DFT results

Compound & Space group & Case & Functional & Result \\
\hline
As2 Au3 Cs1 K1 Rb1 & R3m, #160 & 1 + 1 superlattice & PET-OMAD-S+D3(BJ) (machine-learned potential) & bulk elastic modulus 32 GPa \\
In1 K2 O4 Sc1 & P$\bar{3}$m1, #164 & 1 + 1 superlattice & r2SCAN & hole effective mass (harmonic mean over directions) 1.255 m₀; median photon energy of the optical transitions 8.793 eV \\